{"formula": "CH3CH* → CH3* + CH* on Al-terminated Ni2Al3(10-11)", "xc": "r²SCAN+rVV10//rev-vdW-DF2", "remark": "not checked against measurements", "reaction energy (each species adsorbed separately) [eV]": -1.28}
{"formula": "a-InGaZnO (In:Ga:Zn = 2:1:2)", "case": "O atom (bonded to 3 In and 1 Zn; 3.16 Å from the defect) at an O vacancy holding one H (charge +1; as H on metal; the missing O was bonded to 2 In and 1 Zn; nearest metals In at 2.0 Å, Zn at 2.1 Å, In at 2.1 Å, Zn at 2.9 Å and Ga at 3.6 Å)", "xc": "r2SCAN", "remark": "not checked against measurements; a learned potential made the glass; without the cell's charged background, about 0.2 eV higher per unit of positive charge; with the core hole its sign may differ", "initial-state O 1s binding-energy shift (relative to its element's mean in the defect-free film) [eV]": 0.07, "initial-state O 1s binding-energy shift (relative to the same atom without the defect) [eV]": 0.17}
{"formula": "amorphous oxide of Ga and Zn in the atomic ratio 2:1", "case": "O atom (bonded to 2 Ga and 1 Zn; to 2 Ga without the defect; 3.38 Å from the defect) at an O vacancy (charge +2; the missing O was bonded to 2 Ga and 1 Zn; nearest metals Ga at 2.0 Å, Ga at 2.4 Å, Zn at 2.9 Å, Ga at 3.0 Å and Zn at 3.7 Å)", "xc": "LAK on r²SCAN geometries", "remark": "such values missed their lab check; a learned potential made the glass; includes a lasting rearrangement of the glass", "quadrupole coupling C_Q of ¹⁷O [MHz]": 3.89}
{"formula": "α-Al2O3", "sg": "R-3c", "case": "Fe on Al's site, charge +1, 2 unpaired electrons, no free-carrier scattering, 1e20 defects/cm³", "xc": "r²SCAN + T-matrix and Boltzmann transport", "remark": "this method missed its lab check on dopants that give free carriers; the defect's scattering is probably a little low; leaves out scattering by the defect's spin or reorientation; the change in the bonds probably reaches beyond the atoms calculated", "mean phonon-defect scattering rate (2 THz) [ns⁻¹]": 0.22, "mean phonon-defect scattering rate (3 THz) [ns⁻¹]": 1.3, "mean phonon-defect scattering rate (4 THz) [ns⁻¹]": 4.9, "mean phonon-defect scattering rate (6 THz) [ns⁻¹]": 47, "mean phonon-defect scattering rate (8 THz) [ns⁻¹]": 76, "mean phonon-defect scattering rate (12 THz) [ns⁻¹]": 81}
{"formula": "TaC", "sg": "Fm-3m", "case": "Os diffusing by the vacancy mechanism, on Ta's site, paired with a vacancy of Ta", "xc": "optB86b-vdW on r²SCAN geometries", "remark": "the same calculation in r2SCAN missed its lab check", "activation energy of diffusion at a fixed vacancy concentration [eV]": 4.50}
{"formula": "amorphous In-Zn oxide (In:Zn = 1:1)", "case": "mean spectrum of 8 random O atoms, defect-free, quenched sample 5, 1 eV broadening, energy scale calibrated to ZnO's measured peak", "xc": "LAK with a full core hole on r²SCAN geometries", "remark": "not checked against measurements; a learned potential made the glass", "peak cross-section of the O K-edge absorption (1st of 2 peaks) [Mb]": 0.95, "peak cross-section of the O K-edge absorption (2nd of 2 peaks) [Mb]": 0.70}
{"formula": "slab model of the antipolar orthorhombic Pbca ZrO2 (001) surface (free-standing, 6 cation layers)", "case": "indexed on a 10.1 × 5.3 × 5.1 Å cell, with 2 HF taken up on each face per 53 Å² cell", "xc": "r²SCAN+rVV10", "remark": "the same calculation in HSE06 missed its lab check; sensitive to the arrangement of H; the k-mesh can miss a band edge", "ionisation energy (from the bulk band edge, mean of both faces) [eV]": 7.33}
{"formula": "single Mn adatom at a type-A step edge (square microfacet) of Os(0001)", "xc": "transition-state theory on PBEsol with r²SCAN+rVV10's prefactor", "remark": "the same calculation in r2SCAN+rVV10 missed its lab check on barriers", "rate per path of hopping along the step's foot (25 °C) [s⁻¹]": 0.86, "rate per path of hopping along the step's foot (100 °C) [s⁻¹]": 310, "rate per path of hopping along the step's foot (250 °C) [s⁻¹]": 260000, "rate per path of hopping along the step's foot (400 °C) [s⁻¹]": 1.1e+07}
{"formula": "adsorbed SiHCl3 on θ-phase TaN(0001) with every next-layer N site taken by NH", "case": "coverage 1.12 per nm², intact", "xc": "r²SCAN+rVV10", "remark": "not checked against measurements; an idealized termination", "adsorption energy (negative if bound) [eV]": -0.40}
{"formula": "clean Ru(0001) surface", "case": "band of the rock of CH3 bonded to N (mixed with the antisymmetric N-C stretch of CH3 bonded to N; the 2nd highest in wavenumber of 4 such; 10 modes per cell) at the reacting site after the step Hf(NMe2)4 → Hf(NMe2)3* + NMe2*, 1.0 nm² cell", "xc": "r²SCAN+rVV10", "remark": "such values missed their lab check in r2SCAN+rVV10; the product may have lower forms", "harmonic wavenumber (intensity-weighted mean) [cm-1]": 1094, "harmonic wavenumber with D in place of H [cm-1]": 859}
{"formula": "the gas-phase ligand exchange Ti(CH3)Cl3 + AlI3 → TiCl3I + Al(CH3)I2", "xc": "PBE0-D3(BJ)//ωB97X-D3(BJ)", "remark": "not checked against measurements", "reaction enthalpy at 298 K [kJ/mol]": -15.4}
{"formula": "shorted FeCAP made of (111)-oriented Pca21 Hf0.5Zr0.5O2 and Ru(0001) electrodes", "case": "6 cation planes thick, ordered alloy, hcp Ru strained to fit the film, abrupt single-domain model, polarization counted from cubic fluorite, with Mo in place of the metal of the electrode's first plane at its top interface, polarized toward the top interface", "xc": "PBEsol with a finer k-mesh on r²SCAN+rVV10 geometries", "remark": "the same calculation in HSE06 missed its lab check", "electron barrier (interface that the polarization points away from) [eV]": 1.50, "electron barrier (interface that the polarization points toward) [eV]": 1.09, "hole barrier (interface that the polarization points away from) [eV]": 2.52, "hole barrier (interface that the polarization points toward) [eV]": 2.93}
{"formula": "amorphous oxide of Ga and Zn in the atomic ratio 1:1", "case": "Ga atom (bonded to 5 O; 3.49 Å from the defect) at interstitial H (charge -1; as H on metal; nearest metals Zn at 1.6 Å, Zn at 2.2 Å, Zn at 2.4 Å, Zn at 2.8 Å and Ga at 2.8 Å)", "xc": "r2SCAN", "remark": "such values missed their lab check; a learned potential made the glass; usually not the lowest form at this charge; includes a lasting rearrangement of the glass", "quadrupole coupling C_Q of ⁷¹Ga [MHz]": 14.2, "field-gradient asymmetry η": 0.13}
{"formula": "reaction Sc(cyclo[CCHCHCHCH])* → Sc* + cyclo[CCHCHCHCH]* on Sc/Si-terminated ScSi(010) (axes c < a < b)", "xc": "r²SCAN+rVV10//rev-vdW-DF2", "remark": "the same calculation in rev-vdW-DF2 missed its lab check; the saddle has no imaginary mode on a rigid slab; DFT didn't follow the whole path", "activation barrier from the adsorbed reactant [eV]": 2.02}
{"formula": "bare β-Ga2O3 (010) surface", "case": "surface O atom (bonded to 4 Ga; 1.5 Å below the adsorbate-free surface's top heavy atom) beside reacted BCl3 (split into BCl2 (on Ga and O) and Cl (on Ga)), coverage 0.73 per nm²", "xc": "HSE06 ΔSCF on r²SCAN+rVV10 geometries", "remark": "its lab check passed, but had no case like this; the surface is metastable, as it has a lower form; other products may be lower", "core-level O 1s binding energy (from the vacuum level of the adsorbate-free surface, calibrated to one measured line) [eV]": 536.81, "core-level O 1s binding-energy shift (relative to the substrate's own line) [eV]": 0.52}
{"formula": "extra Be atom in amorphous fluorosilicate glass (SiOF) with 7% F", "case": "Fermi level at mid-gap", "xc": "r²SCAN+rVV10 on r²SCAN geometries", "remark": "not checked against measurements; the glass is a bond-switching model; no lower charge was tried", "most stable charge state [e]": 0.00}
{"formula": "bare TiN(100) surface", "case": "surface Ti atom (bonded to H and 5 N; 0.1 Å below the adsorbate-free surface's top heavy atom; one of 3 alike) beside the adsorbed product of the step SiH3* → SiH2* + H* (earlier: SiH3(NiPr2) dissociates at its bond to NiPr2), coverage 0.86 per nm²", "xc": "r²SCAN ΔSCF on r²SCAN+rVV10 geometries", "remark": "its lab check passed, but had no case like this; its calibration, in a metal, may not carry over; the product may have lower forms", "core-level Ti 2p3/2 binding energy (from the Fermi level, calibrated to one measured line) [eV]": 454.80}
{"formula": "cubic Y2O3", "case": "Mn at an interstitial site", "xc": "r²SCAN with HSE06 band edges", "remark": "a lower state may be missing; less sure for a partly filled d or f shell; a charge may not be stable; the carriers may be the host's own; the host's gap may be too narrow", "transition level above valence band (-1/-2) [eV]": 5.65, "transition level below conduction band (-1/-2) [eV]": 0.00}
{"formula": "uncovered (111) face of CoSi2 with a terminal silicon–cobalt–silicon trilayer", "case": "surface Si atom (bonded to 3 Co and 3 Si, and to Si of the adsorbate; level with the adsorbate-free surface's top heavy atom) beside intact adsorbed SiI4, coverage 0.91 per nm²", "xc": "r²SCAN+rVV10", "remark": "at best metastable, as a reacted form is lower", "shortest bond length Si-Co [Å]": 2.25, "longest bond length Si-Co [Å]": 2.28, "shortest bond length Si-Si [Å]": 2.51, "longest bond length Si-Si [Å]": 2.57, "bond length Si-Si (to the adsorbate) [Å]": 2.43}
{"formula": "interstitial Zn in amorphous SiOCN containing 11% H", "case": "charge +1, mean over cells' lowest sites", "xc": "r2SCAN", "remark": "this method missed its lab check; the glass is a bond-switching model", "distance from Zn to its nearest atom [Å]": 2.04}
{"formula": "short-circuited metal-insulator-metal stack (metal: Ta(110), insulator: wurtzite Zn0.67Mg0.33O(0001))", "case": "8 cation planes thick, ordered alloy with zigzag chains of the rarer cation, bcc Ta strained to fit the film, single domain, at the interface that the polarization points toward", "xc": "r²SCAN+rVV10", "remark": "not checked against measurements; an interface reacted; the film reconstructed here", "distance from the film's outermost cations to the electrode's first plane [Å]": 2.55, "buckling of the electrode's first plane [Å]": 0.14, "Bader charge of the nearer half of the electrode [e/nm²]": 5.55, "mean Bader charge of the film's outermost O [e]": -1.42, "greatest height of the film's O beyond its outermost cations [Å]": 1.50}
{"formula": "the aqueous cleavage of the Sn-O bond of Sn(OH)2F-OSn(OH)3 (a cluster model of SnO2) by OH⁻", "case": "3 further explicit waters, etchant at 1 mol/L, hydrolysis", "xc": "PBE0-D3(BJ)/SMD//B3LYP-D4", "remark": "this method missed its lab check; the metal has fewer neighbors than in many solids, so may react far more easily than its film; the metal may hold too few waters; ωB97M-V's barriers on metals are below measured ones; forms with a further bridge, which can be much lower, were left out", "Gibbs energy barrier at 25 °C (largest rise from the reactants or any minimum reached first) [kJ/mol]": 42.9, "log10 of the Eyring rate per bond in s⁻¹ (25 °C, 1 mol/L of etchant)": 5.3}
{"formula": "amorphous oxide of In and Zn in the atomic ratio 5:1", "case": "Zn atom (neighbours O at 1.89, 1.98 and 2.02 Å; H at 1.69 Å; nearest metal In at 2.88 Å; 1.69 Å from the defect) at interstitial H (charge -1; as H on metal; nearest metals Zn at 1.7 Å, In at 2.0 Å, Zn at 2.5 Å, Zn at 3.2 Å and In at 3.3 Å)", "xc": "r2SCAN", "remark": "not checked against measurements; a learned potential made the glass; usually not the lowest form at this charge; without the cell's charged background, about 0.2 eV higher per unit of positive charge; with the core hole its sign may differ", "initial-state Zn 1s binding-energy shift (relative to its element's mean in the defect-free film) [eV]": 0.15, "initial-state Zn 1s binding-energy shift (relative to the same atom without the defect) [eV]": 0.14}
{"formula": "a-InGaZnO (In:Ga:Zn = 2:1:3)", "case": "O atom (bonded to 2 In and 2 Zn; 2.46 Å from the defect) at an O vacancy with one H 2.2 Å away (charge -1; as H on metal; the missing O was bonded to 1 Ga and 2 Zn; the metals nearest to the vacant site are In at 1.6 Å, In at 1.8 Å, Ga at 2.5 Å, Zn at 2.6 Å and Zn at 3.2 Å)", "xc": "HSE06 on r²SCAN geometries", "remark": "such values missed their lab check; a learned potential made the glass; the structure isn't a minimum in HSE06; metals trap two of the electrons, and in HSE06 such forms are almost never as stable as charge +1; includes a lasting rearrangement of the glass", "quadrupole coupling C_Q of ¹⁷O [MHz]": 1.09}